{"formula": "α-cristobalite SiO2(101) with a single-silanol surface concentration of 4.9 × 10¹⁴ cm⁻²", "case": "reaction O-H* + ZrCp(NMe2)3 → O-Zr(NMe2)3* + CpH (first ligand exchange), 1.63 nm² cell", "xc": "r2SCAN+rVV10", "remark": "not checked against measurements; includes a rearrangement after desorption; other bonds change too", "desorption energy of the gaseous byproduct [eV]": -0.51}